Calculated properties

We ran r²SCAN+D3(BJ) on C10H12As2O4 (No. 2) and found that its conduction-band effective mass is 1.72 mₑ.